Computed values

Within ωB97M-V//ωB97X-D3(BJ), the gas-phase ligand transfer Co(acac)2 + SiH2Cl2 -> Co(acac)Cl + SiH2ClOC(CH3)(CHC(CH3)(O)) (acac: acetylacetonate) (remark: not checked against measurements; the saddle lies below the separated products) is found to have a ΔH_act at 298 K (quartet PES, separated reactants as zero) of 19.5 kJ/mol.
Within hybrid DFT (HSE06), the Si_{i}–Sb_{Si} center in diamond cubic silicon (net spin 1 μB at charge 0 and 0 μB at charge -1) (remark: it has rearranged away from the named sites) is found to have an offset ΔQ of the potential energy curve minima for charge states 0 and -1 of 0.97 amu^½ Å and a largest atomic displacement between the 0 and -1 charge states of 0.07 Å.
platinum cobalt oxide (PtCoO2) (R-3m) (delafossite structure, in tension along [10-10], other stresses relaxed) was studied in DFT (r2SCAN), where its transverse strain perpendicular to the loading direction and to [-12-10] at 1% tensile strain equals -0.1 %, its transverse strain perpendicular to the loading direction and to [-12-10] at 2.5% tensile strain equals -0.4 %, its transverse strain perpendicular to the loading direction and to [-12-10] at 5% tensile strain equals -0.7 %, its transverse strain perpendicular to the loading direction and to [-12-10] at 7.5% tensile strain equals -1.1 %, its transverse strain perpendicular to the loading direction and to [-12-10] at 10% tensile strain equals -1.4 % and its transverse strain perpendicular to the loading direction and to [-12-10] at 12.5% tensile strain equals -1.7 %.
Within RPBE ΔSCF on r²SCAN+rVV10 geometries, a C atom (bonded to 3 H and Ga, and to Ta of the surface; one of 2 alike) of intact adsorbed GaMe3 on distorted form of the adsorbate-free c-TaN(100) surface (coverage 0.65 per nm²) (remark: its lab check passed, but had no case like this; the thin slab distorts; the surface is metastable, as it has a lower form; the slab is probably too thin, so it may be 0.4 eV off) is found to have a C 1s core-level binding energy relative to E_F (calibrated against one experimental peak) of 284.77 eV.
Within PBEsol ΔSCF on r²SCAN+rVV10 geometries, a Cl atom (in C6H18Cl2GeSbSi2; bonded to Ge; accepting an H bond from O; one of 2 alike) of the adsorbed product of the step O-GeCl3* + Sb(SiMe3)3 → O-GeCl2(Sb(SiMe3)2)* + SiMe3Cl (earlier: GeCl4 binds at O-H and loses Cl as HCl) on α-cristobalite SiO2(101) slab with single (Q3) silanols at a coverage of 4.9 nm⁻² (coverage 0.61 per nm²) (remark: its lab check passed, but had no case like this; the product may have lower forms; less sure, as electrons probably drifted into a level that the hole pulls down) is found to have an E_B(Cl 2p3/2) (adsorbate-free surface E_vac = 0, calibrated to one experimental line) of 205.20 eV.
the reaction Zr(CH3NCH2)(N(CH3)2)2(Cp)* → Zr(N(CH3)2)2(Cp)* + CH3NCH2* on Al-terminated D023-ZrAl3(110) was studied in RPBE//rev-vdW-DF2 (remark: this method puts whole depositions too far uphill), where its Δ_rE for separately adsorbed species equals -0.54 eV.
Within RPBE//rev-vdW-DF2, the reaction Ir(MeCp)* → Ir* + (MeCp)* on Ir(100) is found to have a barrier height from the adsorbed reactant to the transition state of 2.08 eV.
A C atom (bonded to 3 H and N; one of 6 alike) of adsorbed HfCp(NMe2)3 (with a ligand detached from its metal) on pristine AlN (10-10) facet (coverage 0.59 per nm²) was studied in r²SCAN+rVV10 (remark: partly dissociated, with a bond stretched by over 18%; at best metastable, as a reacted form is lower), where its shortest C–H bond length equals 1.09 Å, its maximum C–H bond length equals 1.10 Å, its C–N bond length equals 1.45 Å and its height relative to the topmost heavy atom of the surface before adsorption equals 4.3 Å.
Within r²SCAN+rVV10, a Ru atom (bonded to 4 O) of intact adsorbed RuO4 on chlorinated rutile TiO2(110), with 2.6 terminal Cl and 2.6 bridging Cl per nm² (coverage 0.87 per nm²) is found to have a shortest Ru–O bond length of 1.67 Å, a maximum Ru–O bond length of 1.71 Å and a height relative to the topmost heavy atom of the surface before adsorption of 0.6 Å.
An O atom (in C5MoO5; bonded to C, and to Ni of the surface; one of 2 alike) of reacted Mo(CO)6 (split into C5MoO5 (on Ni) and CO (on Ni)) on clean Ni(111) surface (coverage 1.20 per nm²) was studied in r²SCAN+rVV10 (remark: other products may be lower), where its O–C bond length equals 1.22 Å, its length of the O-Ni bond to the substrate equals 2.07 Å and its height relative to the topmost heavy atom of the surface before adsorption equals 2.1 Å.
The Ta_{Zr}–Ga_{Zr} center in monoclinic zirconia (charge +1, spin 1/2, about C1 symmetry, nucleus: O with 1 Ga at 1.91 Å and 2 Zr at 2.04 to 2.15 Å, 2.74 Å from the atom with the most spin) was studied in DD-PBE0 on HSE06 geometries (remark: a lower, rearranged state exists), where its ¹⁷O Fermi contact term equals -4.09 MHz, its ¹⁷O dipolar hyperfine coupling T (A∥ = a_iso + 2T) equals -4.62 MHz, its ¹⁷O quadrupolar coupling constant C_Q equals -2.44 MHz and its Voronoi spin population of the atom equals 0.024 electrons.
Within RPBE, chromium diffusion in the Cu lattice (remark: the same calculation in r2SCAN missed its lab check) is found to have a Q_d, including any defect formation of 1.65 eV.